Simulation summary

crystal, space group, system, method, remark, result
α-quartz SiO2, "P3_221, no. 154", "C dopant on an O site next to a Sn dopant on a Si site, defect charge -1, C1 point symmetry", HSE06 at r2SCAN's lattice, -, C–Si bond length at the defect 1.779 angstrom
amorphous InGaZnO4 (cooled at 270 K/ps), -, "In atom (bonded to 5 O; 3.62 Å from the defect) at an O vacancy holding one H (charge -1; as H on metal; the missing O was bonded to 2 In, 1 Ga and 1 Zn; nearest metals In at 1.9 Å, Ga at 1.9 Å, Zn at 2.0 Å, In at 2.7 Å and Ga at 3.6 Å)", r²SCAN, "not checked against measurements; a learned potential made the glass; it may ionize in a larger cell; metals trap two of the electrons, and in HSE06 such forms are almost never as stable as charge +1; without the cell's charged background, about 0.2 eV higher per unit of positive charge; with the core hole its sign may differ", "initial-state In 1s core-level binding energy shift relative to the In average in the defect-free film 0.63 eV; ΔEB(In 1s, initial state) with respect to the same site in the defect-free cell 0.13 eV"